Computed values

Compound & System & Functional & Remark & Result \\
\hline
N_ad on NiSi(010) (mixed Ni/Si termination) & axes b < a < c, 1.7 N atoms/nm², most stable site & BEEF-vdW on rescaled rev-vdW-DF2 geometries & the same calculation in rev-vdW-DF2 missed its lab check on pure metals & adsorption energy (N taken from gaseous NH3 minus 3/2 H2, negative if exothermic) -0.09 eV \\
atomic phosphorus on the stepped (211) surface of iridium & 1.4 P atoms/nm², most stable site & rev-vdW-DF2 & this method missed its lab check on pure metals & adsorption energy (P taken from gaseous PH3 minus 3/2 H2, negative if exothermic) -2.81 eV \\
atomic O on the Ni-terminated δ-Ni2Si(100) surface & axes b < a < c, 1.9 O atoms/nm², most stable site & BEEF-vdW on rescaled rev-vdW-DF2 geometries & the same calculation in rev-vdW-DF2 missed its lab check on pure metals; the clean slab may be magnetic & adsorption energy (O taken from gaseous H2O minus H2, negative if exothermic) -0.27 eV \\
clean GaP(110) surface & reaction As2(g) → As2* (adsorption of a growth species), 1.25 nm² cell & RPBE//r2SCAN+rVV10 & not checked against measurements & adsorption energy (negative if bound) -0.54 eV \\
one CH4 molecule on free-standing monolayer h-BN with a pyrene-shaped 16-atom pore (four fused rings) whose 10 edge atoms are each terminated by one H & the relaxed defect's two sides differ, and one is called the upper & RPBE-D3(0) on r2SCAN+rVV10 geometries & r2SCAN+rVV10 missed its lab check on the few such cases measured & adsorption energy (in its physisorption well on the way in from above, negative if bound) -0.216 eV \\
adatom of chlorine on the (111)-oriented rhodium surface & 1.8 Cl atoms/nm², most stable site & rev-vdW-DF2 & this method missed its lab check on pure metals & adsorption energy (Cl taken from gaseous HCl minus ½ H2, negative if exothermic) -1.35 eV \\
single He atom on free-standing single-layer 1H-WSe2 with a monovacancy in the upper Se plane & - & rev-vdW-DF2 on r2SCAN+rVV10 geometries & r2SCAN+rVV10 missed its lab check on the few such cases measured & adsorption energy (in its physisorption well on the upper side, negative if bound) -0.034 eV \\
adsorbed S on the (111) surface of ferromagnetic Ni & 2.1 S atoms/nm², most stable site & rev-vdW-DF2 & this method missed its lab check on pure metals & adsorption energy (S taken from gaseous H2S minus H2, negative if exothermic) -2.12 eV \\
one Ar atom on free-standing graphene with a 16-atom hole (four rings, fused as in pyrene) whose 10 rim atoms are replaced by O & - & RPBE-D3(0) on r2SCAN+rVV10 geometries & r2SCAN+rVV10 missed its lab check on the few such cases measured & adsorption energy (in its physisorption well, negative if bound) -0.079 eV \\
atomic O on the Si-terminated C49-TiSi2(021) surface & axes a < c < b, 1.2 O atoms/nm², most stable site & r2SCAN+rVV10 on rescaled rev-vdW-DF2 geometries & the same calculation in rev-vdW-DF2 missed its lab check on pure metals; the real surface would probably be partly covered by its own adatoms & adsorption energy (O taken from gaseous H2O minus H2, negative if exothermic) -1.33 eV \\
atomic Cl on the Al-terminated γ-TiAl(110) surface & indices of the four-atom cell, 1.5 Cl atoms/nm², most stable site & BEEF-vdW on rescaled rev-vdW-DF2 geometries & the same calculation in rev-vdW-DF2 missed its lab check on pure metals & adsorption energy (Cl taken from gaseous HCl minus ½ H2, negative if exothermic) -1.32 eV \\
atomic P on the Si-terminated Mo3Si(110) surface & 1.5 P atoms/nm², most stable site & r2SCAN+rVV10 on rescaled rev-vdW-DF2 geometries & the same calculation in rev-vdW-DF2 missed its lab check on pure metals & adsorption energy (P taken from gaseous PH3 minus 3/2 H2, negative if exothermic) -1.23 eV \\
single Ne atom on free-standing single-layer 1H-WSe2 with a monovacancy in the upper Se plane & - & r2SCAN+rVV10 & r2SCAN+rVV10 missed its lab check on the few such cases measured & adsorption energy (in its physisorption well on the upper side, negative if bound) -0.089 eV \\
clean AlSb(110) surface & reaction P2(g) → P2* (adsorption of a growth species), 1.61 nm² cell & rev-vdW-DF2//r2SCAN+rVV10 & not checked against measurements; includes a rearrangement of the surface & adsorption energy (negative if bound) -1.27 eV \\
one He atom on free-standing graphene with a 16-atom hole (four rings, fused as in pyrene) whose 10 rim atoms are replaced by O & - & HSE06-D3(BJ) on r2SCAN+rVV10 geometries & r2SCAN+rVV10 missed its lab check on the few such cases measured & adsorption energy (in its physisorption well, negative if bound) -0.015 eV \\
atomic sulfur adsorbed on the aluminum-terminated (110) surface of Al3Ta & 1.4 S atoms/nm², most stable site & RPBE on rescaled rev-vdW-DF2 geometries & the same calculation in rev-vdW-DF2 missed its lab check on pure metals & adsorption energy (S taken from gaseous H2S minus H2, negative if exothermic) -1.53 eV \\